bond cleavage in SiH3CH3* giving SiH2CH3* + H* on Si-terminated C54-TiSi2(111) after preadsorption of 10.3 Cl atoms nm⁻², 1.36 nm² surface supercell | harmonic transition-state theory on RPBE//rev-vdW-DF2 (remark: the layer has a lower arrangement that the search missed; the barrier may be too high, as the path starts above the reactants' lowest state; the surface itself rearranges; counts from the reactant's rearranged layer; the top may be too high, as its layer is in a higher form than the reactant's; may include a further rebuilding of the surface) | log10 of the reaction probability per collision from the gas (300 °C, if the layer doesn't block it) -24.9
reaction Ru(Me-amd)2(CO)2* → Ru(CH3NC(CH3)NCH2)(Me-amd)(CO)2* + H* on Ru(0001) precovered with 5.0 CH3 per nm², 1.59 nm² cell, Me-amd: N,N'-dimethylacetamidinate | harmonic transition-state theory on RPBE//rev-vdW-DF2 (remark: any barrier to entering the layer is left out; may be too fast, as any rise to the separated fragments isn't counted) | log10 of the reaction probability per collision from the gas (300 °C, if the layer doesn't block it) -29.4